Q: What does r²SCAN+rVV10 give for the reaction Mo(NtBu)2(NMe2)2 → Mo(NtBu)2(NMe2)* + NMe2* (Mo(NtBu)2(NMe2)2 = bis(tert-butylimido)bis(dimethylamido)molybdenum) at a full inhibitor layer of trimethoxy(propyl)silane (bound by Si(nPr)(OMe)3 → SiC5H13O2* + CH3O*; 1.7 per nm²) on clean TiN (100) facet (in-plane cell area 1.78 nm²) (remark: not checked against measurements; its electronic state is in doubt)?
A: The saddle-point energy relative to the isolated reactants is 1.36 eV, the transition-state energy relative to the adsorbed state is 2.08 eV and the transition-state energy difference between the inhibited and uninhibited surfaces (inhibited − uninhibited, each at its best site) is 4.39 eV.

Task: estimate the r²SCAN+rVV10 result for the reaction Mo(PhEt)2 → C16H19Mo* + H* (by C-H scission; Mo(PhEt)2 = bis(ethylbenzene)molybdenum) at a full inhibitor layer of pyridine (bound by pyridine → C5H4N* + ½ H2; 4.7 per nm²) on bare W(110) surface (in-plane cell area 1.48 nm²) (remark: not checked against measurements; a structure isn't fully relaxed; the inhibitors move aside, over an unknown barrier).
Answer: saddle-point energy relative to the isolated reactants 1.32 eV, transition-state energy difference between the inhibited and uninhibited surfaces (inhibited − uninhibited, each at its best site) 5.22 eV and reaction energy to the adsorbed products, relative to the separated reactants 0.61 eV

Task: estimate the r²SCAN on r²SCAN+rVV10 geometries result for the reaction Si-O + H2O → Si-OH + H-O of one molecule with one Si-O bond in a-SiOCN containing 11 at.% H (Si40O40N18C10H14 cell) (for one representative 1.62 Å Si–O bond, attacked Si coordinated by 3 O and 1 N, leaving O by 2 Si, Si–O–Si angle 120°) (remark: barely checked against measurements; the glass is a bond-switching model; probably about 0.2 eV too low, to judge by coupled cluster on molecules; the attacked bond doesn't fully break).
Answer: transition state energy ETS (referenced to the free gas and pristine glass) 1.82 eV and activation energy relative to the molecule's lowest-energy state next to the bond 2.28 eV

Task: estimate the HSE06-D3(BJ)//r²SCAN+rVV10 result for the reaction GaMe3 → GaMe2* + Me* (GaMe3 = trimethylgallium) on amorphous Al2O3 surface bearing 7.2 OH groups per nm² (in-plane cell area 1.11 nm²) (remark: r2SCAN+rVV10 missed its lab check on barriers; one patch of a glass that a learned potential made; other bonds change too; the slab has a lower form).
Answer: saddle-point energy relative to the isolated reactants 0.32 eV

Q: What does HSE06-D3(BJ)//r²SCAN+rVV10 give for the etch step (*O)SiF3 + HCl(g) + H2O(g) → *OH + H2O(g) + SiClF3(g) (HCl breaking the last Si-O back bond, with H2O as the proton's relay; once the site has reacted with 1 HF) on α-quartz SiO2(0001) surface with 9.7 geminal OH groups per nm² (A_cell = 1.44 nm²) (remark: r2SCAN+rVV10 missed its lab check on barriers)?
A: The ΔETS vs. isolated reactants is 0.38 eV and the Ea,rev (from adsorbed products) is 1.04 eV.

Task: estimate the rev-vdW-DF2//r²SCAN+rVV10 result for the reaction O-H* + Hf(NEtMe)4 → O-Hf(NEtMe)3* + HNEtMe (Hf(NEtMe)4 = tetrakis(ethylmethylamido)hafnium) at a full inhibitor layer of (dimethylamino)trimethylsilane (bound by SiMe3(NMe2) + H* → SiC3H9* + C2H7N; 2.5 per nm²) on amorphous HfO2 surface bearing 6.7 OH groups per nm² (in-plane cell area 1.19 nm²) (remark: not checked against measurements; a surface atom is drawn up, over an unknown barrier; from a constrained structure, not a true saddle; one patch of a glass that a learned potential made; the top may be a constrained point on the way into the layer).
Answer: saddle-point energy relative to the isolated reactants 0.79 eV, transition-state energy relative to the adsorbed state 1.59 eV and transition-state energy difference between the inhibited and uninhibited surfaces (inhibited − uninhibited, each at its best site) 2.54 eV

Q: What does optB88-vdW//r²SCAN+rVV10 give for the reaction TiBr4 → TiBr3* + Br* on bare Ru(0001) surface (in-plane cell area 1.01 nm²) (remark: r2SCAN+rVV10 missed its lab check on barriers; a higher saddle may lie on the way; other bonds change too)?
A: The saddle-point energy relative to the isolated reactants is -3.59 eV.

Task: estimate the rev-vdW-DF2 on r²SCAN+rVV10 geometries result for the reaction Al-N + NH3 → Al-NH2 + H-N of one molecule with one Al-N bond in AlN with an amorphous structure (average of 2 typical bonds) (remark: barely checked against measurements; a learned potential made the glass; probably about 0.2 eV too low, to judge by coupled cluster on molecules; the search is unsure in glasses with a metal; many such bonds gave no path; the molecule may have easier ways to react; at some sites the attacked bond doesn't fully break; at some sites it includes a lasting rearrangement of the glass).
Answer: transition state energy ETS (referenced to the free gas and pristine glass) 3.67 eV

Task: estimate the r²SCAN+rVV10 result for the reaction [C5HF6O2]* + Ru(tmm)(CO)3 → [C5HF6O2]Ru(tmm)(CO)2* + CO (Ru(tmm)(CO)3 = tricarbonyl(trimethylenemethane)ruthenium) at a full inhibitor layer of hexafluoroacetylacetone (enol) (bound by Hhfac → C5HO2F6* + ½ H2; 2.7 per nm²) on bare Cu(111) surface (in-plane cell area 1.48 nm²) (remark: not checked against measurements; an unconfirmed saddle).
Answer: saddle-point energy relative to the isolated reactants 2.02 eV and transition-state energy relative to the adsorbed state 2.49 eV

Q: What does r²SCAN on r²SCAN+rVV10 geometries give for the reaction Si-H + HBr → Si-Br + H2 of one molecule with one Si-H bond in amorphous silicon nitride with 20 at.% incorporated H (SiN:H, simulated as Si44N62H26) (one representative 1.47 Å bond, attacked Si coordinated by 1 H and 3 N, leaving H by 1 Si) (remark: barely checked against measurements; the glass is a bond-switching model; probably about 0.2 eV too low, to judge by coupled cluster on molecules; the highest of 2 saddles)?
A: The transition state energy ETS (referenced to the free gas and pristine glass) is 1.76 eV and the activation energy relative to the molecule's lowest-energy state next to the bond is 0.82 eV.

Q: What does rev-vdW-DF2//r²SCAN+rVV10 give for the reaction Ru(EtCp)2 → C14H17Ru* + H* (by C-H scission; Ru(EtCp)2 = bis(ethylcyclopentadienyl)ruthenium) at a full inhibitor layer of 3-hexyne (bound by hexyne → C6H9* + ½ H2; 3.3 per nm²) on bare Mo(110) (1.54 nm² cell) (remark: not checked against measurements; an unconfirmed saddle; the inhibitors move aside, over an unknown barrier)?
A: The saddle-point energy relative to the isolated reactants is 1.48 eV, the transition-state energy relative to the adsorbed state is 2.18 eV and the transition-state energy difference between the inhibited and uninhibited surfaces (inhibited − uninhibited, each at its best site) is 4.18 eV.

Task: estimate the r²SCAN+rVV10 result for the reaction MoCl5 → MoCl4* + Cl* at a full inhibitor layer of 3-hexyne (bound by hexyne → C6H9* + ½ H2; 3.4 per nm²) on bare Co(0001) surface (in-plane cell area 1.47 nm²) (remark: not checked against measurements; from a constrained structure, not a true saddle).
Answer: saddle-point energy relative to the isolated reactants -1.50 eV

Task: estimate the rev-vdW-DF2//r²SCAN+rVV10 result for the reaction N-H* + HfCp(NMe2)3 → N-Hf(C5H5)(NMe2)2* + HNMe2 (HfCp(NMe2)3 = (cyclopentadienyl)tris(dimethylamido)hafnium) at a full inhibitor layer of butylamine (bound by BuNH2 → C4H11N*; 1.7 per nm²) on amorphous Si3N4 surface with 4.3 NH2 nm⁻² and 4.3 NH nm⁻² (in-plane cell area 1.16 nm²) (remark: not checked against measurements; an unconfirmed saddle; its edge-sharing tetrahedra may be unusually reactive; one patch of a glass that a learned potential made; the slab has a lower form).
Answer: saddle-point energy relative to the isolated reactants 0.27 eV, transition-state energy relative to the adsorbed state 1.22 eV and transition-state energy difference between the inhibited and uninhibited surfaces (inhibited − uninhibited, each at its best site) 0.58 eV

Task: estimate the rev-vdW-DF2//r²SCAN+rVV10 result for the reaction O-H* + Ru(tmm)(CO)3 → O-Ru(CO)3(tmm·H)* (Ru(tmm)(CO)3 = tricarbonyl(trimethylenemethane)ruthenium) at a full inhibitor layer of aniline (bound by aniline + OH* → C6H6N* + H2O; 3.9 per nm²), less one molecule per cell, on amorphous Ta2O5 surface bearing 4.7 OH groups per nm² (in-plane cell area 1.27 nm²) (remark: not checked against measurements; one patch of a glass that a learned potential made; the slab has a lower form).
Answer: saddle-point energy relative to the isolated reactants 0.69 eV, transition-state energy relative to the adsorbed state 1.20 eV, transition-state energy difference between the inhibited and uninhibited surfaces (inhibited − uninhibited, each at its best site) 0.36 eV and reaction energy to the adsorbed products, relative to the separated reactants -0.32 eV

Task: estimate the PBE0-D3(BJ) on r²SCAN+rVV10 geometries result for the reaction P=O + H2O → P(OH)-OH of one molecule with one P=O bond in borophosphosilicate glass (BPSG) with 3 B and 2 P atoms per 14 Si atoms (Si28B6P4O75 cell) (at one 1.45 Å bond picked as typical, with the attacked P bonded to O at 1.45, O at 1.57, O at 1.57 and O at 1.58 Å, and the double bond's O to P at 1.45 Å, the 2nd of 2 such) (remark: barely checked against measurements; the glass is a bond-switching model; probably about 0.2 eV too low, to judge by coupled cluster on molecules).
Answer: transition state energy ETS (referenced to the free gas and pristine glass) 1.00 eV and activation energy relative to the molecule's lowest-energy state next to the bond 1.72 eV

Task: estimate the r²SCAN on r²SCAN+rVV10 geometries result for the reaction Si-CH3 + H2 → Si-H + CH4 of one molecule with one Si-CH3 bond in OSG (SiCOH) with one methyl group per Si atom (modeled as Si22C22O33H66) (one bond chosen for a low TS, 1.86 Å long, coordination 2 O + 2 C at the attacked Si and 3 H + 1 Si at the leaving C, angles to the bond at that C 110°, 111°, 112°) (remark: barely checked against measurements; the glass is a bond-switching model; other bonds change too; probably about 0.2 eV too low, to judge by coupled cluster on molecules).
Answer: transition state energy ETS (referenced to the free gas and pristine glass) 2.86 eV and activation energy relative to the molecule's lowest-energy state next to the bond 2.85 eV

Task: estimate the rev-vdW-DF2 on r²SCAN+rVV10 geometries result for the reaction C=C + H2O → C(OH)-CH of one molecule with one C=C bond in C96H54 model of a-C:H at 36 at% H (at one 1.37 Å bond picked for a low product, with the attacked C bonded to 1 H and 2 C, and the double bond's other C to 3 C at angles of 108° and 127° to the bond) (remark: barely checked against measurements; the glass is a bond-switching model; probably about 0.2 eV too low, to judge by coupled cluster on molecules).
Answer: transition state energy ETS (referenced to the free gas and pristine glass) 2.30 eV and activation energy relative to the molecule's lowest-energy state next to the bond 2.66 eV

Task: estimate the PBE0-D3(BJ) on r²SCAN+rVV10 geometries result for the reaction Si-H + HF → Si-F + H2 of one molecule with one Si-H bond in hydrogenated amorphous silicon-carbon alloy (a-SiC:H) with 42 at.% H (model composition Si40C44H60) (one representative 1.51 Å bond, attacked Si coordinated by 1 H and 3 C, leaving H by 1 Si) (remark: barely checked against measurements; the glass is a bond-switching model; probably about 0.2 eV too low, to judge by coupled cluster on molecules).
Answer: transition state energy ETS (referenced to the free gas and pristine glass) 1.36 eV and activation energy relative to the molecule's lowest-energy state next to the bond 1.64 eV

Q: What does r²SCAN+rVV10 give for the reaction Si-O + HBr → Si-Br + H-O of one molecule with one Si-O bond in amorphous organosilica (SiCOH) with a quarter of its siloxane linkages replaced by Si-CH2-Si (represented by Si32C16O48H32) (lowest obtained in a survey of bonds of the same type) (remark: barely checked against measurements; the glass is a bond-switching model; probably about 0.2 eV too low, to judge by coupled cluster on molecules; the attacked bond doesn't fully break)?
A: The transition state energy ETS (referenced to the free gas and pristine glass) is 0.80 eV.